Calculated properties

Task: estimate the TASK result for O vacancy close to the GaN(0001)/Al<sub>2</sub>O<sub>3</sub> interface (4.8 Å into amorphous Al<sub>2</sub>O<sub>3</sub> from interface 1 (Ga face, (0001), of GaN)) (remark: one site in one model; one charge is only metastable; includes a wider rearrangement of the stack; the defect moves or rebonds away from this site; a lower structure may be missing; the same calculation in HSE06 missed its lab check).
Answer: thermodynamic charge transition level ε(+2/+1) referenced to the GaN valence band maximum 3.74 eV

Task: estimate the HISS result for N vacancy close to the GaN(1-100)/SiO<sub>2</sub> interface (depth 3.3 Å in GaN from interface 1, 4 Ga nearest neighbours) (remark: one site in one model; a metastable level in HSE06; the same calculation in HSE06 missed its lab check).
Answer: thermodynamic charge transition level ε(+3/+2) referenced to the GaN valence band maximum 0.98 eV and thermodynamic charge transition level ε(+2/+1) referenced to the GaN valence band maximum 0.93 eV

Q: What does HISS give for Ge_Ga near the interface of the Si<sub>3</sub>N<sub>4</sub>-capped polar faces of GaN (3.2 Å inside GaN from interface 1, Si<sub>3</sub>N<sub>4</sub>/GaN on the (0001) Ga face) (remark: one site in one model; a metastable level in HSE06; the same calculation in HSE06 missed its lab check)?
A: The thermodynamic charge transition level ε(0/-1) referenced to the GaN valence band maximum is 3.56 eV.

Q: What does r2SCAN give for a near-interface V_N–H defect in the Al<sub>2</sub>SiO<sub>5</sub>/GaN(0001) stack (1.5 Å inside GaN from interface 1, Al<sub>2</sub>SiO<sub>5</sub>/GaN on the (0001) Ga face) (remark: one site in one model; one charge is only metastable; the passivant doesn't stay bonded at the defect; includes a wider rearrangement of the stack; its depth differs with its charge; the same calculation in HSE06 missed its lab check)?
A: The thermodynamic charge transition level ε(+2/+1) referenced to the GaN valence band maximum is 2.96 eV and the thermodynamic charge transition level ε(0/-1) referenced to the GaN valence band maximum is 2.95 eV.